First-principles data

| crystal | case | theory | remark | initial-state In 1s binding-energy shift (relative to its element's mean in the defect-free film) [eV] | initial-state In 1s binding-energy shift (relative to the same atom without the defect) [eV] |
|---|---|---|---|---|---|
| amorphous In-Ga-Zn oxide (In:Ga:Zn = 1:4:1) | In atom (bonded to 4 O; 2.88 Å from the defect) at an O vacancy holding two H (charge +2; as one H on metal and a hydroxyl; the missing O was bonded to 3 Ga; nearest metals Ga at 1.5 Å, Zn at 2.9 Å, Ga at 3.0 Å, Ga at 3.0 Å and Ga at 3.0 Å) | r2SCAN | not checked against measurements; a learned potential made the glass; includes a lasting rearrangement of the glass; without the cell's charged background, about 0.2 eV higher per unit of positive charge; with the core hole its sign may differ | 0.30 | -0.08 |
| a-InZnO (In:Zn = 1:1) | In atom (bonded to 6 O; 3.80 Å from the defect) at interstitial H (charge -1; as H on metal; nearest metals Zn at 1.6 Å, In at 1.9 Å, Zn at 2.2 Å, In at 3.2 Å and In at 3.2 Å) | r2SCAN | not checked against measurements; a learned potential made the glass; usually not the lowest form at this charge; without the cell's charged background, about 0.2 eV higher per unit of positive charge; with the core hole its sign may differ | -0.22 | -0.05 |